DFT results

Crystal; Symmetry; Theory; Magnetic moment [μB per atom]
monoclinic Ga₂S₅Si; P2₁/c; r²SCAN+rVV10; 0.0
monoclinic Ga₂MoSi; C2/c; r2SCAN; 0.0